Computed values

formula, symmetry, system, theory, remark, surface energy γ [J/m^2]
CrFe2Pd8(001) surface, C2/m, 11.6 Å film, PET-OMat-S (machine-learned potential), not the ground state, 1.77
SnGe4S2Te3, R3m, "(11-20) surface, 4.1 Å film", PET-OMAD-S (machine-learned potential), -, 0.24
LaYBiTe(11-20) surface, R3m, 9.0 Å film, SCAN+rVV10, doubtful: it includes the strain energy of another functional's geometry, 1.00
MoMn2Ga, P4/mmm, "(110) surface, 6.3 Å film", WC, doubtful: it includes the strain energy of another functional's geometry, 2.12